A (001)-oriented surface of FePt2 in No. 139 (11.3 Å thick film) was studied in rVV10, where its magnetization M equals 1.23 μB/atom.

Within HSE06 hybrid DFT, Ag2Co3CuNi6Sn4 in No. 8 is found to have a magnetization M of 0.38 μB/atom.

A (001) film of La3Y2Au3 (about 11 Å thick (on the ordered crystal's own axes), with Gd for the outermost Y) was studied in DFT (PBEsol), where its magnetization M equals 1.93 μB/atom.

Within DFT-LDA, O6Pd2Ru in No. 162 is found to have a magnetization M of 0.20 μB/atom.

The (100) surface of CoPt2Cu in I4/mmm (7.6 Å film) was studied in v2-sregTM, where its magnetization M equals 0.63 μB/atom.

A (100)-oriented film of AgFe2Pd8 (~13 Å thick, indexed on the ordered crystal's axes, outermost Fe replaced by Ni) was studied in r2SCAN meta-GGA, where its magnetization M equals 0.61 μB/atom.

A (110)-oriented surface of S4SnV in No. 74 (9.8 Å thick film) was studied in r2SCAN meta-GGA (remark: doubtful), where its magnetization M equals 0.13 μB/atom.

The (110) surface of FeZn2 in I4/mmm (9.1 Å film) was studied in r2SCAN meta-GGA, where its magnetization M equals 0.89 μB/atom.

Within HSE06 hybrid DFT, a (110)-oriented surface of elpasolite CrF6K2Na (5.8 Å thick film) is found to have a magnetization M of 0.30 μB/atom.

Within r2SCAN meta-GGA, the (10-10) surface of PdNi5 in P-62m (15.1 Å film) is found to have a magnetization M of 0.68 μB/atom.

Within mBEEF, a (001)-oriented film of Co2Pt (ca. 11 Å thick, outermost cobalt exchanged for rhodium) is found to have a magnetization M of 1.28 μB/atom.

A (100)-oriented surface of B2CaCo2N in No. 139 (5.1 Å thick film) was studied in DFT (PBEsol), where its magnetization M equals 0.03 μB/atom.

Within DFT (PBEsol), FePt3 in I4/mmm is found to have a magnetization M of 0.94 μB/atom. Measurements on FePt3 (disordered, Fm-3m) find a saturation moment per atom of 1 μB (disordered by plastic deformation, 24.9 at.% Fe).

The (010) surface of CeNbO4 in C2/c (5.6 Å film) was studied in HSE06 hybrid DFT, where its magnetization M equals 0.17 μB/atom.

Within PBEsol+SOC, MnS4Ti in No. 10 is found to have a magnetization M of 0.49 μB/atom.

Within r2SCAN meta-GGA, a (100)-oriented surface of AlCoNiRu in No. 119 (5.4 Å thick film) is found to have a magnetization M of 0.90 μB/atom.

A 2D slab of Se2V in No. 64 (4-layer-thick film) was studied in DFT-LDA, where its magnetization M equals 0.28 μB/atom.

Within DFT (PBEsol), BFe6Ga2 in No. 189 is found to have a magnetization M of 1.38 μB/atom.

Within HSE06 hybrid DFT, AlNi2Pt6 in No. 12 is found to have a magnetization M of 0.38 μB/atom.

The (010) surface of BaAu2VSe4 in I222 (7.8 Å film) was studied in HSE06 hybrid DFT, where its magnetization M equals 0.12 μB/atom.

NaCl-type NpTe was studied in OFR2, where its magnetization M equals 2.20 μB/atom.

Within PBEsol+SOC, a (100)-oriented surface of ClNU in No. 129 (11.4 Å thick film) is found to have a magnetization M of 0.54 μB/atom.

Within r2SCAN meta-GGA, the (001) surface of RhCo3Ni2Al6 in C2/m (6.1 Å film) is found to have a magnetization M of 0.15 μB/atom.

ErNi3Si2 in No. 191 was studied in DFT (PBEsol), where its magnetization M equals 0.45 μB/atom.

Within DFT (PBEsol), a (100)-oriented surface of CrN2Nb2Ta in No. 129 (7.6 Å thick film) (remark: doubtful) is found to have a magnetization M of 0.10 μB/atom.

Within r2SCAN meta-GGA, a (001)-oriented surface of Cu6Ni5Rh in No. 10 (18.4 Å thick film) is found to have a magnetization M of 0.27 μB/atom.

C2RhU2 in No. 139 was studied in DFT (PBEsol), where its magnetization M equals 0.31 μB/atom.

Within r2SCAN-L, Br6CrCs2Li in No. 164 is found to have a magnetization M of 0.30 μB/atom.

A (10-10)-oriented surface of CsI3V in No. 194 (6.9 Å thick film) was studied in DFT (PBEsol) (remark: not the ground state), where its magnetization M equals 0.60 μB/atom.

Within HSEsol, a (100)-oriented surface of CuGd2O4 in No. 139 (3.9 Å thick film) is found to have a magnetization M of 2.14 μB/atom.

A (101)-oriented surface of F8Fe2Mn in No. 121 (8.7 Å thick film) was studied in WC (remark: not the ground state; doubtful: the result may owe much to the strain of another method's geometry), where its magnetization M equals 1.35 μB/atom.

A (11-20)-oriented surface of CrNaSe2 in No. 160 (3.7 Å thick film) was studied in r2SCAN meta-GGA, where its magnetization M equals 0.75 μB/atom.